First-principles data

1. AlB2-type hafnium diboride [P6/mmm, no. 191]: the Boltzmann equation for a metal (r²SCAN, scaled by Ziman's formula, with PBEsol's spin-orbit correction) Ziman resistivity ρe-ph at T = 77 K 0.46 μΩ·cm
2. B33 HfNi [Cmcm]: the Boltzmann equation for a metal (r²SCAN, scaled by Ziman's formula, with PBEsol's spin-orbit correction) Ziman resistivity ρe-ph at T = 77 K 5.45 μΩ·cm
3. L12 ScIr3 [Pm-3m]: the Boltzmann equation for a metal (r²SCAN, scaled by Ziman's formula, with PBEsol's spin-orbit correction) Ziman resistivity ρe-ph at T = 77 K 4.76 μΩ·cm
4. Pd₃Pb₂P [P4₁32, no. 213], spin-orbit: if heavy: the Boltzmann equation for a metal (r²SCAN, scaled by Ziman's formula, with PBEsol's spin-orbit correction) Ziman resistivity ρe-ph at T = 77 K 32.62 μΩ·cm
5. In4SbTe3 [I4/mmm]: the Boltzmann equation for a metal (r²SCAN, scaled by Ziman's formula, with PBEsol's spin-orbit correction) Ziman resistivity ρe-ph at T = 77 K 4.16 μΩ·cm
6. Na₂Pt₃Ge [R3̄m, no. 166]: the Boltzmann equation for a metal (r²SCAN, scaled by Ziman's formula, with PBEsol's spin-orbit correction) Ziman resistivity ρe-ph at T = 77 K 5.04 μΩ·cm
7. Ca₂Ir₂Si [C2/c, no. 15]: the Boltzmann equation for a metal (r²SCAN, scaled by Ziman's formula, with PBEsol's spin-orbit correction) Ziman resistivity ρe-ph at T = 77 K 4.90 μΩ·cm
8. MgHg₂ [I4/mmm, no. 139]: the Boltzmann equation for a metal (r²SCAN, scaled by Ziman's formula, with PBEsol's spin-orbit correction) Ziman resistivity ρe-ph at T = 77 K 4.42 μΩ·cm
9. C40 tantalum digermanide: the Boltzmann equation for a metal (r²SCAN, scaled by Ziman's formula, with PBEsol's spin-orbit correction) Ziman resistivity ρe-ph at T = 77 K 6.86 μΩ·cm
10. ScMg₂Sn [P4/mmm, no. 123]: the Boltzmann equation for a metal (r²SCAN, scaled by Ziman's formula, with PBEsol's spin-orbit correction) Ziman resistivity ρe-ph at T = 77 K 1.41 μΩ·cm
11. ScIr₃B [Pm3̄m, no. 221]: the Boltzmann equation for a metal (r²SCAN, scaled by Ziman's formula, with PBEsol's spin-orbit correction) Ziman resistivity ρe-ph at T = 77 K 6.16 μΩ·cm
12. Y₃Sb₂Te [P3̄m1, no. 164]: the Boltzmann equation for a metal (r²SCAN, scaled by Ziman's formula, with PBEsol's spin-orbit correction) Ziman resistivity ρe-ph at T = 77 K 3.95 μΩ·cm
13. MgCu2-type BaPt₂: the Boltzmann equation for a metal (r²SCAN, scaled by Ziman's formula, with PBEsol's spin-orbit correction) Ziman resistivity ρe-ph at T = 77 K 7.03 μΩ·cm
14. L12 TiIr₃: the Boltzmann equation for a metal (r²SCAN, scaled by Ziman's formula, with PBEsol's spin-orbit correction) Ziman resistivity ρe-ph at T = 77 K 2.09 μΩ·cm
15. Y2IrGe [P21/m]: the Boltzmann equation for a metal (r²SCAN, scaled by Ziman's formula, with PBEsol's spin-orbit correction) Ziman resistivity ρe-ph at T = 77 K 18.24 μΩ·cm
16. Sc₂HfN₃ [P3̄m1, no. 164]: the Boltzmann equation for a metal (r²SCAN, scaled by Ziman's formula, with PBEsol's spin-orbit correction) Ziman resistivity ρe-ph at T = 77 K 0.81 μΩ·cm
17. W₂CuAl₅ [P4/mmm, no. 123]: the Boltzmann equation for a metal (r²SCAN, scaled by Ziman's formula, with PBEsol's spin-orbit correction) Ziman resistivity ρe-ph at T = 77 K 3.02 μΩ·cm
18. KNa₈Tl₄ [I4/mmm, no. 139]: the Boltzmann equation for a metal (r²SCAN, scaled by Ziman's formula, with PBEsol's spin-orbit correction) Ziman resistivity ρe-ph at T = 77 K 10.46 μΩ·cm
19. CuSb3 [R-3m]: the Boltzmann equation for a metal (r²SCAN, scaled by Ziman's formula, with PBEsol's spin-orbit correction) Ziman resistivity ρe-ph at T = 77 K 4.63 μΩ·cm
20. Ti₃Ta₂C₄ [C2/m, no. 12], spin-orbit: if heavy: the Boltzmann equation for a metal (r²SCAN, scaled by Ziman's formula, with PBEsol's spin-orbit correction) Ziman resistivity ρe-ph at T = 77 K 2.58 μΩ·cm
21. KHf₄S₈ [R3̄m, no. 166]: the Boltzmann equation for a metal (r²SCAN, scaled by Ziman's formula, with PBEsol's spin-orbit correction) Ziman resistivity ρe-ph at T = 77 K 14.32 μΩ·cm
22. TiTa6Mo5 [Cmmm]: the Boltzmann equation for a metal (r²SCAN, scaled by Ziman's formula, with PBEsol's spin-orbit correction) Ziman resistivity ρe-ph at T = 77 K 3.25 μΩ·cm
23. Y₂Hf₂N₃ [C2/m, no. 12]: the Boltzmann equation for a metal (r²SCAN, scaled by Ziman's formula, with PBEsol's spin-orbit correction) Ziman resistivity ρe-ph at T = 77 K 5.64 μΩ·cm
24. A15 Nb₃Te: the Boltzmann equation for a metal (r²SCAN, scaled by Ziman's formula, with PBEsol's spin-orbit correction) Ziman resistivity ρe-ph at T = 77 K 5.03 μΩ·cm
25. PaZr [Pmmn, no. 59]: the Boltzmann equation for a metal (r²SCAN, scaled by Ziman's formula, with PBEsol's spin-orbit correction) Ziman resistivity ρe-ph at T = 77 K 12.87 μΩ·cm
26. BaInSn [P3m1, no. 156], spin-orbit: if heavy: the Boltzmann equation for a metal (r²SCAN, scaled by Ziman's formula, with PBEsol's spin-orbit correction) Ziman resistivity ρe-ph at T = 77 K 22.71 μΩ·cm
27. Ta2V3Mn [R-3m]: the Boltzmann equation for a metal (r²SCAN, scaled by Ziman's formula, with PBEsol's spin-orbit correction) Ziman resistivity ρe-ph at T = 77 K 1.28 μΩ·cm
28. Y₄Mg₃Sn [Im3̄m, no. 229], spin-orbit: if heavy: the Boltzmann equation for a metal (r²SCAN, scaled by Ziman's formula, with PBEsol's spin-orbit correction) Ziman resistivity ρe-ph at T = 77 K 5.32 μΩ·cm
29. Hf₂AlN MAX phase [P6₃/mmc, no. 194]: the Boltzmann equation for a metal (r²SCAN, scaled by Ziman's formula, with PBEsol's spin-orbit correction) Ziman resistivity ρe-ph at T = 77 K 2.46 μΩ·cm
30. TiTa2Mo [F-43m], spin-orbit: if heavy: the Boltzmann equation for a metal (r²SCAN, scaled by Ziman's formula, with PBEsol's spin-orbit correction) Ziman resistivity ρe-ph at T = 77 K 5.07 μΩ·cm
31. HfTaN [P4/nmm, no. 129]: the Boltzmann equation for a metal (r²SCAN, scaled by Ziman's formula, with PBEsol's spin-orbit correction) Ziman resistivity ρe-ph at T = 77 K 4.23 μΩ·cm
32. Th₂C₂As [C2/c, no. 15]: the Boltzmann equation for a metal (r²SCAN, scaled by Ziman's formula, with PBEsol's spin-orbit correction) Ziman resistivity ρe-ph at T = 77 K 10.17 μΩ·cm